* InScO3 (R32), +2% equibiaxial strain in (0001): GGA-PBEsol reciprocal of the direction-averaged inverse hole effective mass 2.645 m₀, elastic strain energy 9.576 meV/atom, average in-plane stress (σxx + σyy)/2 (tensile > 0) 6.439 GPa